Calculated properties

gaseous MgH(NH2), name: amidohydridomagnesium by ωB97M-V//ωB97X-D3(BJ) (remark: not checked against measurements) => vertical ionization potential 8.88 eV, AIE 8.58 eV
Ta(HBr)(NH)Br* → Ta(NH)Br* + HBr* on TaN(10-11) (ε phase, N-term.) by harmonic transition-state theory on rev-vdW-DF2 (remark: this method missed its lab check on barriers; the saddle is mainly another motion than the bond's breaking; further bonds break past the saddle) => log10(k1/s⁻¹), forward step, T = 200 °C 8.1, log10(k1/s⁻¹), forward step, T = 300 °C 8.9, log10(k1/s⁻¹), forward step, T = 400 °C 9.4, log10 of the reverse rate constant in s⁻¹ at 300 °C, per site at unit coverages 5.5
amorphous indium gallium zinc oxide with an atomic ratio of In:Ga:Zn = 2:1:1, Ga atom (bonded to 4 O; 2.80 Å from the defect) at an O vacancy holding two H (charge +2; as one H on metal and a hydroxyl; the missing O was bonded to 2 In and 2 Zn; nearest metals Zn at 1.9 Å, In at 2.2 Å, In at 2.2 Å, Zn at 2.6 Å and Zn at 3.5 Å) by DFT-r2SCAN (remark: not checked against measurements; a learned potential made the glass; without the cell's charged background, about 0.2 eV higher per unit of positive charge; with the core hole its sign may differ) => initial-state Ga 1s core-level shift (CLS) from the mean Ga binding energy in the defect-free film 0.28 eV, Ga 1s binding energy shift without final-state effects, relative to the same atom in the absence of the defect 0.03 eV
Zr_W in free-standing monolayer 2H-WTe2 by r2SCAN+rVV10+SOC (remark: such values missed their lab check) => E(0/−) - E_VBM 0.35 eV, E_CBM - E(0/−) 0.51 eV, vacuum-aligned ε(0/-1) -4.24 eV, E(−/2−) - E_VBM 0.93 eV, E_CBM - E(−/2−) -0.08 eV, vacuum-aligned ε(-1/-2) -3.66 eV
β-Si3N4, carbon–phosphorus defect pair (CN–PSi), charge -1, spin 1/2, on the N site with 3 Si at a mean 1.74 Å, about Cs symmetry, nucleus: Si with 4 N at 1.68 to 1.74 Å, 3.0 Å from the atom with the most spin, mean of 2 alike by PBEsol on HSE06 geometries (remark: this charge is never the stable one; the isotropic part lacks core polarization) => A_iso(²⁹Si) -94.3 MHz, anisotropic part b of the silicon-29 hyperfine interaction (where A∥ = a + 2b) -6.20 MHz
amorphous gallium zinc oxide (Ga:Zn = 1:2 in atomic ratio) with interstitial oxygen, site where it relaxes to a peroxide ion in the 0 charge state, one O coordinated to Zn at 1.92 and 2.08 Å, the other to Ga at 1.88 Å and Zn at 2.03 Å, Fermi level at the CBM, relative to ½O2 by DFT-r2SCAN (remark: a learned potential made the glass; not checked against measurements, and a related check on crystals missed; one site in one model; includes a lasting rearrangement of the glass) => E^f (q = -2) -1.50 eV
HfO2(001) (monoclinic, clean surface), surface Hf atom (bonded to 6 O, and to O of the adsorbate; 1.1 Å below the adsorbate-free surface's top heavy atom) beside reacted acetylacetone (enol) (split into C5H7O2 (on Hf) and H (on O)), areal coverage of 0.95 per square nanometer by r2SCAN on r2SCAN+rVV10 geometries (remark: the surface is metastable, as it has a lower form; other products may be lower) => Bader atomic charge q(Hf) in the electronic ground state 2.62 e, final-state partial charge on Hf from Bader analysis, including the charge of the core hole 2.76 e
gas-phase ion-pair formation e⁻ + ZnEt(NHMe) → Zn(NHMe)⁻ + C2H5⁺ + e⁻ by CCSD(T)//ωB97X-D3(BJ) (remark: not checked against measurements) => thermochemical threshold at 0 K 9.92 eV
product complex of the gas-phase ligand exchange Ru(Me-amd)2(CO)2 + Al(CH3)3 → Ru(Me-amd)(CH3)(CO)2 + Al(Me-amd)(CH3)2, singlet; Me-amd: N,N'-dimethylacetamidinate by ωB97X-D3(BJ) => r_Al–N (bond formed during the reaction) 1.97 Å, MBO of the Al–N bond that forms in the reaction 0.54
clean Ir(111) surface after uptake of 15.7 Br atoms/nm², reaction 1/2 Br2(g) → Br(surface), 0.76 nm² supercell by RPBE//r2SCAN+rVV10 (remark: r2SCAN+rVV10 missed its lab check; a rebuilt layer, which a real surface needn't reach) => mean reaction energy between zero coverage and this coverage -0.44 eV, mean differential reaction energy over the coverage step from 11.8 per nm² to this coverage 0.02 eV
amorphous indium gallium zinc oxide with an atomic ratio of In:Ga:Zn = 1:4:1, In atom (bonded to 6 O; 3.81 Å from the defect) at an O vacancy holding two H (charge +2; as one H on metal and a hydroxyl; the missing O was bonded to 1 In and 2 Ga; nearest metals Ga at 1.6 Å, Ga at 2.0 Å, In at 2.6 Å, Ga at 3.2 Å and Ga at 3.3 Å) by DFT-r2SCAN (remark: not checked against measurements; a learned potential made the glass; without the cell's charged background, about 0.2 eV higher per unit of positive charge; with the core hole its sign may differ) => initial-state In 1s core-level shift (CLS) from the mean In binding energy in the defect-free film 0.03 eV, In 1s binding energy shift without final-state effects, relative to the same atom in the absence of the defect 0.08 eV
aqueous cleavage of the Si-O bond of Si(CH3)3-OSi(OH)3 (a cluster model of a silylated oxide or low-k film) by HF with acetic acid, associative route in 1 M pre-associated etchant with 3 extra explicit solvent waters by r2SCAN-D4/SMD//B3LYP-D4 (remark: this method missed its lab check) => free energy of activation ΔG_act (25 °C, max. rise from reactants or any prior minimum) 84.2 kJ/mol, base-10 logarithm of the per-bond Eyring rate in s⁻¹ at 25 °C and a pre-associated etchant concentration of 1 mol L⁻¹ -2.0
gas-phase dissociative electron attachment e⁻ + P(NMe2)3 → P(NMe2)2 + NMe2⁻ by ωB97M-V//ωB97X-D3(BJ) (remark: not checked against measurements) => thermochemical threshold at 0 K 2.50 eV
the reaction RuH2(PF3)4(g) + 3/2 [Al(CH3)2Cl]2(g) + 1/2 H2(g) → RuAl(s) + 2 Al(CH3)3(g) + 4 PF3(g) + 3 HCl(g) by ωB97M(2) with measured sublimation enthalpies and rev-vdW-DF2's formation energy of the solid (remark: the same calculation in ωB97M-V missed its lab check) => enthalpy of reaction at 298 K 6.95 eV
the reaction CH3CH2CH2C* → CH3CH2CHC* + H* on Si-terminated hexagonal MoSi2(10-11) by rev-vdW-DF2 (remark: this method missed its lab check) => transition-state energy relative to the adsorbed reactant 0.36 eV
CH3O* → HCHO* + H* on Si-terminated HfSi(210) (b < c < a) by optB88-vdW//rev-vdW-DF2 (remark: not checked against measurements) => energy change of the surface reaction, each species adsorbed on its own 0.67 eV
clean Si(001)-2×1, with its top layer of Ge, reaction S (adatom) + Ge (top layer) → S (top layer) + Ge (adatom) (incorporation of an adatom), cell area 2.36 nm² by r2SCAN+rVV10 (remark: not checked against measurements) => incorporation energy (negative if favourable) -0.41 eV
MoCl5 on am-SiO2 with a surface Si-CH3 concentration of 4.1×10¹⁴ cm⁻², not dissociated, surface concentration 0.69E14 cm-2 by r2SCAN+rVV10 (remark: one small patch, and a learned potential made the glass) => nearest nonbonded approach of adsorbate Mo to surface O 3.25 Å, largest-magnitude change in Mo-Cl bond length on adsorption (signed) 0.086 Å
Lu5Si3 (space group P63/mcm, No. 193), crystal structure from r2SCAN by r2SCAN + Boltzmann transport with a constant mean free path (remark: this method missed its lab check) => single-band carrier concentration at 295 K from the absolute value of the mean RH 0.501 ×10²² cm⁻³, Hall mobility at 295 K normalized to a 1 nm mean free path 3.51 cm2/V·s
amorphous InGaZnO4 with a low mass density of 4.75 g cm⁻³, In atom (bonded to 5 O at 2.11 to 2.29 Å), quenched sample no. 1, free of defects by HSE06 on r2SCAN geometries (remark: such values missed their lab check, which had only other elements; a learned potential made the glass; the sign means little, as η is near 1) => ¹¹⁵In quadrupolar coupling constant C_Q -312 MHz
TiSi (space group Pnma), N migration by the interstitial mechanism, in the slowest direction, along [001] by PBEsol + harmonic transition-state theory on rescaled r2SCAN geometries and vibrations (remark: not checked against measurements) => log₁₀ D (D in m²/s) at 100 °C -28.3, log₁₀ D (D in m²/s) at 400 °C -18.5, log₁₀ D (D in m²/s) at 800 °C -14.0, Arrhenius activation energy Ea of diffusion at 400 °C 1.62 eV, log10 D0 (D0 in m²/s, T = 400 °C) -6.4
gaseous xenon difluoride (XeF2), Xe atom (bonded to 2 F), isolated-molecule calculation by HSE06 ΔSCF on r2SCAN+rVV10 geometries (remark: its lab check passed, but lacked some of these elements) => Xe 3d5/2 CEBE (vs. vacuum, calibrated to one measured line) 679.83 eV
two-atom system of uncharged Be and O in free space, lowest-energy state found, zero impact parameter, as a function of c.m. collision energy by scalar-relativistic LDA (remark: not checked against measurements) => minimum approach distance at an energy of 1000 eV 0.1797 Å, minimum approach distance at an energy of 3000 eV 0.0912 Å
Si(110) with a full top-site H termination (one H per top Si atom) after adsorbing 2.4 HF per nm², removal of one surface atom as SiF3(g), 1.25 nm² supercell by RPBE//r2SCAN+rVV10 (remark: not checked against measurements; a rebuilt layer, which a real surface needn't reach; an upper bound) => removal energy at the easiest site found, with any ligands taken from the surface 2.49 eV